We ran DFT (r2SCAN) on Hf₆RuSn₂ [P6̄2m, no. 189] and found that its resistivity times mean free path along worst axis is 39.4 ×10⁻¹⁶ Ω m².

When InNbNi₄ [Cmcm, no. 63] is calculated with DFT (r2SCAN), the mean Bader charge (Nb) is 1.27 e, the mean Bader charge (Ni) is -0.43 e and the mean Bader charge (In) is 0.45 e.

When CrO₅Pa [C2, no. 5] is calculated with r2SCAN shifted to the HSE06 gap, the computed onset above band gap is 0.25 eV, the onset of direct absorption at 10 per μm is 2.79 eV, the direct absorption at 589 nm is 0.00 per μm and the efficiency of an ideal solar cell 0.5 μm thick by direct absorption is 15.9 %.

We ran r2SCAN+rVV10 shifted to the HSE06 gap on BBr₃P₄S₃ [P2₁/m, no. 11] and found that its refractive index at long wavelengths is 2.22, its electronic permittivity is 4.91, its refractive index at 589 nm is 2.31, its birefringence at long wavelengths is 0.155, its birefringence at 589 nm is 0.184 and its Abbe number is 18.

When Sc3Ag2Sn4 [C2/m] is calculated with DFT (r2SCAN), the unscreened plasma energy of free electrons is 3.34 eV, the least unscreened plasma energy over polarisations is 1.95 eV, the lowest plasmon is 13.54 eV, the sunlight absorbed by an opaque piece is 43 %, the daylight through a 10 nm film is 22 % and the width of hyperbolic range is 0.00 eV.

We ran DFT (r2SCAN) on In₂La₃Sr [Pmm2, no. 25] and found that its volume is 34.0 Å³ per atom.

We ran hybrid DFT (HSE06) on C₁₆H₈Br₂N₂ [Cc, no. 9] and found that its computed band gap is 2.91 eV.

When Mg5In4 [I4/mmm] is calculated with DFT (r2SCAN), the permittivity at 633 nm (ε1) is -39 and the permittivity at 633 nm (ε2) is 21.

We ran DFT (r2SCAN) on C₂Nb₄SbZn [P6̄m2, no. 187] and found that its mean Bader basin volume (Nb) is 13.8 Å³, its mean Bader basin volume (Zn) is 19.7 Å³, its mean Bader basin volume (C) is 11.7 Å³ and its mean Bader basin volume (Sb) is 23.4 Å³.

When calcium niobium oxynitride (CaNbO₂N) [Pmc2₁, no. 26] is calculated with DFT (r2SCAN), the energy above hull is 2 meV/atom, the cohesive energy is 6.34 eV/atom and the density is 4.78 g/cm³.

When MoRu₅Si₄ [P4/mmm, no. 123] is calculated with hybrid DFT (HSE06), the computed band gap is 0.00 eV.

We ran DFT (r2SCAN) on ErKO₂ [R3̄m, no. 166] and found that its electron mass (in the ab plane) is 0.66 m_e and its electron mass (along c) is 0.66 m_e.

We ran r2SCAN+rVV10 on Ba₅Bi₃Cl [I4/mcm, no. 140] and found that its volume is 42.4 Å³ per atom.

When GaTa₃ [Cmcm, no. 63] is calculated with DFT (r2SCAN), the resistivity times mean free path along worst axis is 29.3 ×10⁻¹⁶ Ω m².

We ran DFT (r2SCAN) on Ca3RhZn8 [R3m] and found that its interband ε2 (0.5 eV) is 85, its interband ε2 (0.75 eV) is 73, its interband ε2 (1 eV) is 52, its interband ε2 (1.25 eV) is 40, its interband ε2 (1.5 eV) is 26 and its interband ε2 (2 eV) is 19.

When AgCoLa [Pmma, no. 51] is calculated with DFT (r2SCAN), the electrons per atom (filled shells, Ag 4d) is 9.8 and the band centre from the Fermi level (filled shells, Ag 4d) is -5.20 eV.